Computed values

DFT-PBE gives the (010) surface of HfZrO4 (space group Cmmm) (3.5 Å film) a work function of 5.73 eV.

PBE+D3(BJ) predicts that a 2D form of Si2CO2 (space group #119) (3 layers thick) has an electron affinity of 4.44 eV.

DFT-PBE gives a (001)-oriented surface of rutile (TiO2) (4.5 Å thick film) a mean distance to the nearest neighbour of 1.877 Å, a distance between the film's outermost nuclei of 2.880 Å and a shortest distance between two atoms of 1.859 Å.

AM05 gives a (001)-oriented surface of cubic SrSi2 (9.8 Å thick film) (remark: doubtful: it includes the strain energy of another functional's geometry) a surface energy of 0.94 J/m².